Compound  Space group  Theory  Remark  Formation energy [eV/atom]  experimental value
W5Al2C3  No. 166  r2SCAN meta-GGA  -  0.1  -
Sc2AsSb  No. 74  HSE06 hybrid DFT  doubtful: it includes the strain energy of another functional's geometry  -1.3  -
Ag2CdSnSe4  No. 40  SCAN+rVV10  doubtful: it includes the strain energy of another functional's geometry  -0.2  Ag2CdSnSe4 (orthorhombic, Cmc21): formation enthalpy = -300.8 kJ/mol (298 K, EMF)
LaRu2Zn2C  No. 123  vdW-DF-cx  -  -0.3  -
MgFePd6  No. 63  r2SCAN meta-GGA  -  -0.3  -
WPd2NiGe2  No. 115  r2SCAN meta-GGA  -  0.0  -
YBi (yttrium bismuthide)  No. 221  DFT (PBEsol)  -  -0.7  YBi (NaCl type, Fm-3m): formation enthalpy = -44 kcal/mol
Au3CoIn2  No. 156  optB88-vdW  doubtful: it includes the strain energy of another functional's geometry  0.2  -
Mg2HgZnTe4  No. 8  DFT-LDA  doubtful: it includes the strain energy of another functional's geometry  -0.5  -
HfMnRhNi  F-43m  PET-OMat-S (machine-learned potential)  -  -0.4  -
Pb5S2Se2Te  No. 12  OFR2  doubtful: it includes the strain energy of another functional's geometry  -0.6  -
MoCo4Cu  No. 97  BEEF-vdW  doubtful  0.5  -
SrPdBi2O6  No. 146  MACE-MPA-0 (machine-learned potential)  -  -1.4  -
IrCo8  No. 139  vdW-DF-cx  doubtful: it includes the strain energy of another functional's geometry  0.0  -
ZrW2MoSi4  No. 12  HSE06 hybrid DFT  doubtful: it includes the strain energy of another functional's geometry  0.0  -
Y6NbO12  No. 148  MACE-MPA-0 (machine-learned potential)  -  -3.5  -
Ta3TiC4  Pm-3m  HSE06 hybrid DFT  -  -0.9  -
BaCu2BiSb  Pmmn  DFT (PBEsol)  -  -0.5  -
Sr2AuZn  P21/m  r2SCAN meta-GGA  -  -0.5  -
Hg2Sn2SeTe3  No. 12  DFT (PBEsol)  -  -0.2  -
WSi  No. 129  SCAN  doubtful: it includes the strain energy of another functional's geometry  -0.2  -
SmSb2O4Cl  No. 123  r2SCAN meta-GGA  -  -2.1  -
Y2MnPt4As3  No. 115  HSE06 hybrid DFT  doubtful: it includes the strain energy of another functional's geometry  -1.0  -
AgSbS2 (silver antimony sulfide)  No. 166  DFT (PBEsol)  -  -0.2  AgSbS2 (phase not stated): formation enthalpy = -103 kJ/mol (298 K, EMF)
SrEu3Mg4  No. 123  PET-OMat-S (machine-learned potential)  -  -0.1  -
Sc8AsP3Sb4  I4/mmm  PBEsol+SOC  -  -1.1  -
Ag12In3Bi  No. 229  r2SCAN meta-GGA  -  0.0  -
Zn2Cd2SeTe3  No. 38  r2SCAN meta-GGA  -  -0.6  -
ScSiSe3  No. 162  SCAN+rVV10  -  -1.2  -
V3Mn4Si  No. 166  MACE-MPA-0 (machine-learned potential)  -  -0.4  -
VTi2  Fd-3m  MACE-MPA-0 (machine-learned potential)  -  0.4  -
Cu3Ga  No. 225  RPA@r2SCAN  -  -0.1  -